formula; space group; method; result
Cu2NiIn; P4/mmm; GGA-PBEsol; "C13 122.1 GPa; C33 192.5 GPa; C44 70.56 GPa; Poisson's ratio (Hill) 0.346; v_L (polycrystal) 4.789 km/s; polycrystalline transverse sound velocity 2.326 km/s"
K3RbMgAs2; R3m, rhombohedral; GGA-PBEsol; "C13 6.45 GPa; C33 34.42 GPa; C44 4.58 GPa; Poisson's ratio (Hill) 0.294; v_L (polycrystal) 3.224 km/s; polycrystalline transverse sound velocity 1.742 km/s"
Hf2VAu; P4/mmm, tetragonal; GGA-PBEsol; "C13 135.7 GPa; C33 160.1 GPa; C44 73.84 GPa; Poisson's ratio (Hill) 0.384; v_L (polycrystal) 3.771 km/s; polycrystalline transverse sound velocity 1.634 km/s"
CsRb2At3; P-3m1; DFT-LDA; "C13 11.36 GPa; C33 16.04 GPa; C44 11.40 GPa; Poisson's ratio (Hill) 0.307; v_L (polycrystal) 2.016 km/s; polycrystalline transverse sound velocity 1.064 km/s"
RhCuGa2; I-4m2, tetragonal; HSE06 hybrid DFT; "C13 94.88 GPa; C33 237.9 GPa; C44 65.02 GPa; Poisson's ratio (Hill) 0.348"
TiNbZn2; P4/mmm, tetragonal; GGA-PBEsol; "C13 115.9 GPa; C33 199.1 GPa; C44 121.0 GPa; polarization-averaged intraband plasma energy 4.825 eV; Drude plasma frequency for light polarized in the basal plane 5.251 eV; intraband plasma energy for polarisation parallel to the c axis 3.833 eV"
In3GaAl2N6; P3m1, trigonal; optPBE-vdW; "C13 82.13 GPa; C33 301.2 GPa; C44 58.19 GPa; Poisson's ratio (Hill) 0.288; empirically estimated Vickers hardness 10.77 GPa; v_L (polycrystal) 6.519 km/s"
FrLuO2; P6_3/mmc, hexagonal; HSE06 hybrid DFT; "C13 30.45 GPa; C33 161.0 GPa; C44 21.77 GPa; Poisson's ratio (Hill) 0.281; v_L (polycrystal) 3.922 km/s; polycrystalline transverse sound velocity 2.164 km/s"
TaRuCu; I4mm, tetragonal; GGA-PBEsol; "C13 167.4 GPa; C33 381.5 GPa; C44 92.96 GPa; polarization-averaged intraband plasma energy 2.574 eV; Drude plasma frequency for light polarized in the basal plane 2.541 eV; intraband plasma energy for polarisation parallel to the c axis 2.639 eV"
IrPd; P-6m2; HSE06 hybrid DFT; "C13 223.5 GPa; C33 382.5 GPa; C44 25.82 GPa; Poisson's ratio (Hill) 0.412; v_L (polycrystal) 4.539 km/s; polycrystalline transverse sound velocity 1.755 km/s"
Li2BaSrAs2; P-3m1; N12; "C13 23.79 GPa; C33 52.86 GPa; C44 32.66 GPa; Poisson's ratio (Hill) 0.194; v_L (polycrystal) 4.203 km/s; polycrystalline transverse sound velocity 2.589 km/s"
KIrS2; P-3m1, trigonal; GGA-PBEsol; "C13 39.03 GPa; C33 111.4 GPa; C44 31.01 GPa; Poisson's ratio (Hill) 0.273; v_L (polycrystal) 4.646 km/s; polycrystalline transverse sound velocity 2.597 km/s"
Cs2PbH4; I4/mmm; vdW-DF2; "C13 7.40 GPa; C33 31.18 GPa; C44 6.56 GPa; Poisson's ratio (Hill) 0.258; v_L (polycrystal) 2.607 km/s; polycrystalline transverse sound velocity 1.490 km/s"
Pb3CdSnTe5; R3m, rhombohedral; r2SCAN meta-GGA; "C13 33.64 GPa; C33 65.49 GPa; C44 19.54 GPa; Poisson's ratio (Hill) 0.325; v_L (polycrystal) 3.008 km/s; polycrystalline transverse sound velocity 1.531 km/s"
La2PbSnO6; R-3, rhombohedral; DFT-LDA; "C13 48.50 GPa; C33 120.0 GPa; C44 33.79 GPa; Poisson's ratio (Hill) 0.319; v_L (polycrystal) 4.554 km/s; polycrystalline transverse sound velocity 2.348 km/s"
CdZn4Te4S; I-4; DFT-LDA; "C13 46.54 GPa; C33 79.45 GPa; C44 33.66 GPa; Poisson's ratio (Hill) 0.309; v_L (polycrystal) 3.973 km/s; polycrystalline transverse sound velocity 2.091 km/s"